When AgAu2PS4 [#121] is calculated with r2SCAN meta-GGA (remark: doubtful), the directionally averaged hole effective mass (harmonic mean) is 1.304 m_0. When hR24-WB3 [R-3m] is calculated with GGA-PBEsol, the mean density of states in a window of roughly ±0.2 eV centred on E_F is 0.097 states/eV per atom, the isotropic shear modulus μ (Hill approximation) is 247.2 GPa, the Young's modulus (Voigt–Reuss–Hill average) is 582.0 GPa, the elastic constant C11 is 651.7 GPa, the elastic constant C12 is 109.2 GPa and the elastic constant C13 is 179.7 GPa.